Simulation summary

fluorite-type O2Ru by GFN1-xTB (tight binding) -> ΔE relative to the rutile structure 352.0 meV atom⁻¹
Cu2NiAl (F-43m) by GGA-PBE -> compression modulus 149 GPa
AlGaN4Sc2 (P-1), ordered P-1 structure with 80% unlike-atom pairs by GGA-PBEsol (remark: doubtful: it includes the strain energy of another functional's geometry) -> relative energy E_rel (reference: Cm ordering) 2.530 meV atom⁻¹
AlAs2Ga (Cm), Cm atomic arrangement by GGA-PBE -> relative energy E_rel (reference: P1 ordering) -0.843 meV atom⁻¹
CuZn2O3 (C2) by SevenNet-l3i5 (machine-learned potential) -> compression modulus 115 GPa
Li2MnN2 (P-3m1), uniaxial strain ∥ [1-100]: -1.5% by r²SCAN -> volume 8.2 Å^3/atom
AuBiI6K2 (Fm-3m) by PET-OMAD-S (machine-learned potential) -> volume 41.3 Å^3/atom
Fe3Mn2Ni5 (P2/m), +3% isotropic strain within the (001) plane by MEAM (force field) (remark: doubtful: it relaxed to a cell whose proportions differ from the given one's by over 8%) -> volume 12.0 Å^3/atom
tetragonal SrSnO3 (I4/mcm) by GGA-PBE -> ΔH_f -2.19 eV/atom
Bi3Se2Ta3Te4 (P3m1) by GGA-PBE (remark: doubtful: it includes the strain energy of another functional's geometry) -> ΔH_f 0.00 eV/atom
4H-CSi (P6_3mc), +2% biaxial strain in (0001), no Poisson relaxation by GW (G₀W₀@PBE) -> computed lowest direct band-gap energy E_dir 4.229 eV [experiment: unstrained CSi (cubic, F-43m): smallest direct gap 6.0 eV (300 K)]
CoMnNi2 (Pmmm) by GGA-PBEsol -> lattice constant a 2.461 angstrom, b-axis lattice constant 3.505 angstrom, unit-cell parameter c 4.939 angstrom, density ρ 9.013 g/cm³, average distance from each atom to its closest neighbor 2.438 angstrom, d_min(Co–first shell) 2.459 angstrom
Co2KO3 (R-3m) by PBE+U -> volume 14.6 Å^3/atom
rutile GeO2, shear strain of +2.25% between the [100] and [001] directions by PET-OMat-S+D3(BJ) (machine-learned potential) -> strain energy 2.143 meV atom⁻¹, τ 3.141 GPa
GaLiMg6O8 (P4/mmm), uniaxially strained by +2% along [110], zero transverse strain by GGA-PBE -> static k value 19.7
TaW3C2 (P63/mmc), at 4 GPa by GGA-PBEsol -> relative volume change -1.272 %